Simulation summary

[PBE] Sn4Te3Se (space group Pm-3m) (remark: doubtful: the cell and its end members may not have kept one structure): ΔH_mix relative to SnTe (Fm-3m) and SnSe (Fm-3m) = 20.43 meV/atom